First-principles data

Formula, Space group, System, Method, Result, experimental value
Se2Sn, I-42d, -, DFT (r2SCAN), "density 4.723 g cm⁻³; mean NN distance 2.548 Å; length of lattice vector a 6.083 Å; unit cell dimension c 10.52 Å; ⟨dNN⟩ (Se site, 2-fold coordination) 2.548 Å", "Se2Sn (trigonal, P-3m1): density = 6.01 g/cm³"
ordered Hf0.5Zr0.5SiSe4, I-4m2, -, DFT-PBEsol, density 5.468 g cm⁻³; mean NN distance 2.351 Å; length of lattice vector a 8.623 Å; unit cell dimension c 7.823 Å; mean first-shell distance ⟨R⟩ for the Se site 2.272 Å, -
BaO6PbSn2, P4/mmm, -, DFT (r2SCAN), "density 8.118 g cm⁻³; mean NN distance 2.219 Å; length of lattice vector a 4.109 Å; unit cell dimension c 8.211 Å; ⟨dNN⟩ (Pb site, 12-fold coordination) 2.894 Å", -
Hg4SbB3O10, Cm, -, DFT-PBE, density 6.665 g cm⁻³; mean NN distance 1.613 Å; length of lattice vector a 7.893 Å; lattice parameter b 16.07 Å; unit cell dimension c 4.498 Å; β (conventional cell) 102.7 °, -
Ba3HfO9Ti2, Cmmm, -, DFT (r2SCAN), "density 6.883 g cm⁻³; mean NN distance 2.156 Å; length of lattice vector a 5.725 Å; lattice parameter b 17.17 Å; unit cell dimension c 4.075 Å; ⟨dNN⟩ (Hf site, 6-fold coordination) 2.076 Å", -
ordered Mg2Sn0.25Si0.25Ge0.5, I4/mmm, -, DFT (LDA), "density 3.116 g cm⁻³; mean NN distance 2.737 Å; length of lattice vector a 6.381 Å; unit cell dimension c 12.73 Å; ⟨dNN⟩ (Mg site, 10-fold coordination) 3.018 Å", -
Be3CdSSe3, R3m, -, DFT (LDA), "density 4.631 g cm⁻³; mean NN distance 2.218 Å; length of lattice vector a 7.437 Å; unit cell dimension c 9.172 Å; ⟨dNN⟩ (Be site, 4-fold coordination) 2.222 Å", -
Ta4W4SiCN4, C222, -, DFT-PBEsol, "density 14.94 g cm⁻³; mean NN distance 2.116 Å; length of lattice vector a 6.192 Å; lattice parameter b 8.942 Å; unit cell dimension c 6.244 Å; ⟨dNN⟩ (W site, 5-fold coordination) 2.249 Å", -
In5GaP5Sb, P3m1, -, DFT-PBEsol, "density 4.917 g cm⁻³; mean NN distance 2.526 Å; length of lattice vector a 4.164 Å; unit cell dimension c 20.70 Å; ⟨dNN⟩ (P site, 4-fold coordination) 2.532 Å", -
bridgmanite (MgSiO3), Pnma, at 2.5 GPa, DFT (r2SCAN), density 4.150 g cm⁻³; mean NN distance 1.828 Å; min. NN distance for Mg 2.007 Å, "MgSiO3 (perovskite, orthorhombic Pbnm, Pnma) at ambient pressure: density = 4.107 g/cm³ (from unit cell)"
GaInNSb, R3m, -, rev-vdW-DF2, density 6.591 g cm⁻³; mean NN distance 2.237 Å; length of lattice vector a 3.210 Å; unit cell dimension c 27.13 Å; mean first-shell distance ⟨R⟩ for the In site 2.283 Å, -
ordered SrZr0.5Ti0.5O3, Pmm2, -, DFT-PBE, "density 4.998 g cm⁻³; mean NN distance 2.094 Å; length of lattice vector a 4.060 Å; lattice parameter b 8.034 Å; unit cell dimension c 4.180 Å; ⟨dNN⟩ (Sr site, 12-fold coordination) 2.900 Å", -
Ga2Se3, P6_122, -, DFT-PBEsol, density 5.077 g cm⁻³; mean NN distance 2.389 Å; length of lattice vector a 6.671 Å; unit cell dimension c 19.16 Å; mean first-shell distance ⟨R⟩ for the Ga site 2.535 Å, -
BiGa2LaO6, I-42m, -, DFT-PBE, "density 8.050 g cm⁻³; mean NN distance 2.090 Å; length of lattice vector a 5.508 Å; unit cell dimension c 7.933 Å; ⟨dNN⟩ (Ga site, 6-fold coordination) 1.995 Å", -
C2NbP, P6_3mc, at a pressure of 1 GPa, PBE+D3(BJ), "density 5.386 g cm⁻³; mean NN distance 1.864 Å; ⟨dNN⟩ (P site, 3-fold coordination) 1.822 Å", -
AlO3Y, R32, -, DFT-PBE, "density 4.674 g cm⁻³; mean NN distance 2.025 Å; length of lattice vector a 5.379 Å; unit cell dimension c 13.94 Å; ⟨dNN⟩ (Y site, 6-fold coordination) 2.278 Å", "AlO3Y (perovskite, Pnma): density = 5.35 g/cm³ (from unit-cell volume)"